{"formula": "K2CdPb", "sg": "Cmcm", "xc": "r2SCAN shifted to the HSE06 gap + spin-orbit coupling", "n_∞": 3.81, "electronic dielectric constant": 14.5, "n(589 nm)": 3.12, "double refraction at long wavelengths": 0.933, "refractive-index anisotropy at 589 nm": 1.301, "optical absorption edge at 1 μm⁻¹ (direct transitions only) [eV]": 0.54}
{"formula": "Ti3RuRh2", "sg": "P4/mmm", "xc": "r2SCAN", "real part of the relative permittivity at 633 nm": 8.8, "optical dielectric constant (imaginary part, 633 nm)": 19}
{"formula": "C7H9ClN4O2", "sg": "P-1", "xc": "HSE06", "calculated band gap E_g [eV]": 3.09}
{"formula": "Sr2ZnRuO5", "sg": "Cmc21", "xc": "r2SCAN", "effective mass of electrons along the crystallographic a axis [m₀]": 8.9, "electron effective mass along b [m₀]": 26, "electron effective mass along c [m₀]": 41}
{"formula": "Pt4CuZn8", "sg": "Pmm2", "xc": "r2SCAN", "unscreened Drude plasma energy [eV]": 5.66, "lowest bare plasma energy over all polarisations [eV]": 4.61, "lowest plasmon frequency [eV]": 13.66, "−Re(ε)/Im(ε) at a wavelength of 633 nm": 0.60, "solar absorptance of an opaque sample [%]": 33, "visible light transmittance of a 10 nm film [%]": 31}
{"formula": "Au3Zn", "sg": "I4/mmm", "xc": "r2SCAN", "bandgap calculated with spin–orbit coupling (SOC) [eV]": 0.00}
{"formula": "Mg5Ga5Al2", "sg": "C2/m", "xc": "r2SCAN", "shear modulus μ [GPa]": 20.2, "Young's modulus (Y) [GPa]": 54.0, "Poisson's ratio": 0.34, "density [g/cm^3]": 3.85, "bulk modulus of elasticity [GPa]": 55.0, "universal elastic anisotropy index": 0.36}
{"formula": "Y2Ru3Si5", "sg": "Ibam", "xc": "r2SCAN", "mean Bader effective charge Q_B of Y [e]": 1.73, "mean Bader effective charge Q_B of Ru [e]": -1.19, "mean Bader effective charge Q_B of Si [e]": 0.02}
{"formula": "Rh2Ge3", "sg": "C2/m", "xc": "r2SCAN", "ρλ along the worst axis [×10⁻¹⁶ Ω m²]": 31.0}
{"formula": "hexagonal C3SiV4", "sg": "#194", "xc": "r2SCAN", "reflectivity (450 nm) [%]": 48, "reflectivity (550 nm) [%]": 49, "reflectivity (633 nm) [%]": 49, "reflectivity (650 nm) [%]": 50}
{"formula": "orthorhombic Ga2PtZr", "sg": "#63", "xc": "r2SCAN", "nearest-neighbour Pt–Ga distance [angstrom]": 2.54, "nearest-neighbour Zr–Pt distance [angstrom]": 2.83}
{"formula": "triclinic C15H13N3O3", "sg": "#2", "xc": "r2SCAN+rVV10", "nearest-neighbour C–H distance [angstrom]": 1.08, "nearest-neighbour O–N distance [angstrom]": 1.23, "closest N–N contact distance [angstrom]": 1.33, "nearest-neighbour C–N distance [angstrom]": 1.35, "nearest-neighbour C–O distance [angstrom]": 1.36, "closest C–C contact distance [angstrom]": 1.38}